First-principles data

Formula; System; Theory; Remark; Result
a free-standing (110) film of 6 cation layers cut from tetragonal (P42/nmc) HfO2; indexed on a 3.6 × 3.6 × 5.2 Å cell, at +3% biaxial strain, bare, held to its symmetry; r2SCAN+rVV10; "not checked against measurements; keeps its phase only while its symmetry is held; the k-mesh can miss a band edge"; Eea relative to the bulk conduction-band edge (mean of both sides) 2.93 eV
silicon; single vacancy neighboring germanium on a lattice site, charge -1, spin 3/2, about C3v symmetry; PBEsol on HSE06 geometries; the ground state is unsure; "total net spin on germanium atoms 0.24 electrons; total net spin on silicon atoms 2.76 electrons"
gas-phase reaction Si(CH3)2(N(CH3)2)2 + cyclo[NHSiH2NHSiH2] → Si(CH3)2(N(CH3)2)(cyclo[NSiH2NHSiH2]) + HN(CH3)2; "second reactant: a molecular model of a silazane ring of two Si; surface modeled: silicon nitride"; ωB97M-V//ωB97X-D3(BJ); -; "κ_Eckart (highest TS, 100 °C) 1; κ_Eckart (highest TS, 200 °C) 1; κ_Eckart (highest TS, 300 °C) 1; κ_Eckart (highest TS, 400 °C) 1"
OH-terminated α-cristobalite SiO₂(101) bearing 4.9 single Si–OH groups per square nanometer; "surface O atom (bonded to H and Si, and to Mo of the adsorbate; donating an H bond to O; 0.3 Å below the adsorbate-free surface's top heavy atom) beside the adsorbed product of the step Mo(CO)6 → Mo(CO)5* + CO, coverage 0.61 per nm²"; PBEsol ΔSCF on r2SCAN+rVV10 geometries; "its lab check passed, but had no case like this; the product may have lower forms"; "O 1s core-level binding energy (CLBE, from the surface's pre-adsorption vacuum level, aligned to one measured peak) 538.79 eV; XPS chemical shift of O 1s from the substrate component 0.85 eV"